Calculations on a Ga atom (bonded to 4 O and 1 H; to 4 O without the defect; 2.04 Å from the defect) at interstitial H (charge -1; as H on metal; nearest metals Ga at 1.6 Å, Ga at 2.0 Å, Ga at 2.5 Å, Ga at 3.1 Å and Zn at 3.4 Å) in a-GaZnO (Ga:Zn = 2:1) with r²SCAN (remark: such values missed their lab check; a learned potential made the glass; usually not the lowest form at this charge) yield a quadrupole coupling C_Q of ⁷¹Ga of -16.4 MHz and a field-gradient asymmetry η of 0.84.

Calculations on a Ga atom (bonded to 4 O at 1.83 to 1.88 Å) in non-crystalline Ga₂O₃ (pristine structure from quench run 7) with LAK on r²SCAN geometries (remark: such values missed their lab check; a learned potential made the glass) yield a quadrupole coupling C_Q of ⁷¹Ga of 6.8 MHz.

Calculations on a Ga atom (bonded to 4 O at 1.80 to 1.86 Å) in a-InGaO (In:Ga = 1:5) (pristine structure from quench run 4) with LAK on r²SCAN geometries (remark: such values missed their lab check; a learned potential made the glass) yield a quadrupole coupling C_Q of ⁷¹Ga of -20.1 MHz.

With r²SCAN, we obtain for a Ga atom (bonded to 4 O; 4.00 Å from the defect) at an O vacancy holding one H (charge +1; as H on metal; the missing O was bonded to 2 In and 2 Ga; nearest metals Ga at 1.9 Å, Ga at 2.2 Å, In at 2.4 Å, In at 2.4 Å and Zn at 3.5 Å) in a-InGaZnO (In:Ga:Zn = 2:3:1) (remark: such values missed their lab check; a learned potential made the glass) a quadrupole coupling C_Q of ⁷¹Ga of 16.9 MHz and a field-gradient asymmetry η of 0.71.

Calculations on a Ga atom (bonded to 4 O; to 5 O without the defect; 2.33 Å from the defect) at an O vacancy with two H 3.5 and 4.1 Å away (charge 0; as two H on metals; the missing O was bonded to 1 In and 2 Ga; the metals nearest to the vacant site are Ga at 2.0 Å, In at 2.0 Å, Ga at 2.3 Å, In at 3.0 Å and In at 3.5 Å) in a-InGaO (In:Ga = 1:2) with LAK on r²SCAN geometries (remark: such values missed their lab check; a learned potential made the glass) yield a quadrupole coupling C_Q of ⁷¹Ga of 27.2 MHz.

With HSE06 on r²SCAN geometries, we obtain for a Ga atom (bonded to 4 O; 3.19 Å from the defect) at interstitial H (charge -1; as H on metal; nearest metals Ga at 1.6 Å, Zn at 2.6 Å, Ga at 2.8 Å, Zn at 2.9 Å and In at 3.0 Å) in amorphous In-Ga-Zn oxide (In:Ga:Zn = 1:2:1) (remark: such values missed their lab check; a learned potential made the glass; usually not the lowest form at this charge; includes a lasting rearrangement of the glass) a quadrupole coupling C_Q of ⁷¹Ga of 27.5 MHz.

Calculations on a Ga atom (bonded to 4 O; 2.53 Å from the defect) at interstitial H (charge -1; as H on metal; nearest metals Zn at 1.6 Å, Zn at 1.8 Å, Ga at 2.5 Å, Zn at 3.1 Å and Zn at 3.3 Å) in a-InGaZnO (In:Ga:Zn = 1:3:6) with r²SCAN (remark: such values missed their lab check; a learned potential made the glass; usually not the lowest form at this charge) yield a quadrupole coupling C_Q of ⁷¹Ga of -21.1 MHz and a field-gradient asymmetry η of 0.11.

With r²SCAN with semicore states, we obtain for a Ga atom (bonded to 4 O at 1.82 to 1.89 Å) in amorphous Ga-Zn oxide (Ga:Zn = 5:1) (defect-free, quenched sample 8) (remark: such values missed their lab check; a learned potential made the glass) a quadrupole coupling C_Q of ⁷¹Ga of 14.7 MHz.

With LAK on r²SCAN geometries, we obtain for a Ga atom (bonded to 5 O; 2.42 Å from the defect) at interstitial H (charge -1; as a hydroxyl; nearest metals In at 2.4 Å, Ga at 2.4 Å, Ga at 2.5 Å, Ga at 2.8 Å and Ga at 3.1 Å) in a-InGaO (In:Ga = 1:1) (remark: such values missed their lab check; a learned potential made the glass; it may ionize in a larger cell; metals trap two of the electrons, and in HSE06 such forms are almost never as stable as charge +1) a quadrupole coupling C_Q of ⁷¹Ga of 13.7 MHz.

Calculations on a Ga atom (bonded to 4 O; 2.92 Å from the defect) at an O vacancy holding two H (charge 0; as two H on metals; the missing O was bonded to 3 Ga; nearest metals Ga at 2.1 Å, Ga at 2.3 Å, Ga at 2.9 Å, Zn at 3.0 Å and Ga at 3.2 Å) in a-InGaZnO (In:Ga:Zn = 1:4:1) with HSE06 on r²SCAN geometries (remark: such values missed their lab check; a learned potential made the glass; includes a lasting rearrangement of the glass) yield a quadrupole coupling C_Q of ⁷¹Ga of -17.4 MHz.

With r²SCAN with semicore states, we obtain for a Ga atom (bonded to 4 O at 1.82 to 1.85 Å) in a-InGaZnO (In:Ga:Zn = 3:2:1) (pristine structure from quench run 5) (remark: such values missed their lab check; a learned potential made the glass) a quadrupole coupling C_Q of ⁷¹Ga of -8.1 MHz.

With LAK on r²SCAN geometries, we obtain for a Ga atom (bonded to 4 O; 3.11 Å from the defect) at an O vacancy (charge +2; the missing O was bonded to 2 Ga and 1 Zn; nearest metals Zn at 2.5 Å, Ga at 2.9 Å, Ga at 2.9 Å, Zn at 2.9 Å and Ga at 3.1 Å) in amorphous Ga-Zn oxide (Ga:Zn = 1:1) (remark: such values missed their lab check; a learned potential made the glass; includes a lasting rearrangement of the glass) a quadrupole coupling C_Q of ⁷¹Ga of 15.0 MHz.

Calculations on a Ga atom (bonded to 4 O; 3.61 Å from the defect) at interstitial H (charge +1; as a hydroxyl; nearest metals Ga at 2.3 Å, Zn at 2.4 Å, Zn at 2.5 Å, Zn at 2.7 Å and Ga at 2.9 Å) in a-InGaZnO (In:Ga:Zn = 1:3:2) with HSE06 on r²SCAN geometries (remark: such values missed their lab check; a learned potential made the glass; includes a lasting rearrangement of the glass) yield a quadrupole coupling C_Q of ⁷¹Ga of -6.5 MHz.

With HSE06 on r²SCAN geometries, we obtain for a Ga atom (bonded to 5 O; 3.55 Å from the defect) at an O vacancy holding one H (charge -1; as H on metal; the missing O was bonded to 1 Ga and 2 Zn; nearest metals Zn at 1.3 Å, Zn at 2.0 Å, Ga at 2.7 Å, Ga at 3.2 Å and Ga at 3.4 Å) in a-GaZnO (Ga:Zn = 1:2) (remark: such values missed their lab check; a learned potential made the glass; metals trap two of the electrons, and in HSE06 such forms are almost never as stable as charge +1) a quadrupole coupling C_Q of ⁷¹Ga of 8.4 MHz.